First-principles data

211 MAX phase Ta₂AlC(0001) surface by r2SCAN meta-GGA (remark: on the Ta side of (0001), next to Ta) -> barrier to splitting adsorbed NH3 in r2SCAN 0.69 eV, energy of NH3's fragments side by side in r2SCAN -2.44 eV, transition-state energy for splitting NH3 in r2SCAN -0.342 eV
monoclinic TaS3 [P21/m] by r²SCAN+rVV10 -> density 6.14 g/cm³, energy above competing phases -58 meV/atom, cohesive energy 5.36 eV/atom, states at Fermi level 0.10 per eV per atom; vs observed: density = 6.2 g/cm³ (monoclinic, X-ray diffraction)
Ca₂₆ZnO₂₇ [Fm3̄m] by r²SCAN0 -> formation energy -3.14 eV/atom
PbPt₂O₆(0001) surface [P3̄1m] by r2SCAN meta-GGA -> work function 5.55 eV
K2Mo2O7 [P-1] by HSE06 hybrid DFT -> calculated least direct gap 4.87 eV
BaCoTeO6 [P312] by r²SCAN+U -> formation energy -1.70 eV/atom
Hf₂ZnN(0 1 0) surface [Cmcm] by RPBE -> adsorption energy of whole CO in RPBE -1.10 eV
Sr₇Au₃ [P6₃mc] by r²SCAN+rVV10 -> bulk modulus 24 GPa
wurtzite GaN by r2SCAN meta-GGA -> density 6.09 g/cm³, energy above competing phases -625 meV/atom, cohesive energy 4.44 eV/atom; vs observed: density = 6.15 g/cm³ (wurtzite, 300 K), cohesive energy = 203 kcal/mol, or 4.4 eV per atom (wurtzite)
ZnTi4N3 [P63/mmc], interstitial B by r2SCAN meta-GGA -> binding energy of one added B atom 0.96 eV, volume that one added B atom takes up -2.9 Å³, change of the cell's net moment with one B atom added 0.00 μB
MgZn₂S₃ [Cmc2₁] by HSE06 hybrid DFT -> calculated least direct gap 3.88 eV
CaHg₂Te₃ [Cc] by G₀W₀@r²SCAN (with r²SCAN's spin-orbit coupling added) -> calculated least direct gap by G0W0 with spin-orbit coupling 1.16 eV, calculated excess of the least direct gap over the band gap by G0W0 with spin-orbit coupling 0.00 eV